Calculated properties

formula  space group  theory  enthalpy of formation [eV per atom]
Ga2C  P63/mmc  GGA-PBEsol  0.46